Computed values

When the rhombohedral MgCaS$_2$(10$\bar{1}$4) surface [R$\bar{3}$m] is calculated with r2SCAN+rVV10, the ionization energy is 5.29 eV. When florenskyite (FeTiP) is calculated with r2SCAN meta-GGA, the maximum magnetic moment on an individual atom is 2.06 Bohr magnetons, the saturation magnetisation μ_0M_s is 0.00 T, the absolute value of the spin polarization at E$_F$ is 0.00 % and the FM stabilisation energy against the most favourable competing order is -53 meV per magnetic atom. When Hf3GaN [Cmcm] is calculated with r2SCAN meta-GGA, the crystallographic density D$_x$ is 12.60 g cm⁻³, the cohesive energy is 6.47 eV/atom and the electronic density of states at the Fermi level N(E$_F$) is 0.472 per eV per atom. When P on O's site in BaTe2O6 [Cmcm] is calculated with the study of a defect (r2SCAN, against HSE06's band edges), the defect formation energy for a midgap Fermi level, minimized over the allowed atomic chemical potentials is 5.80 eV.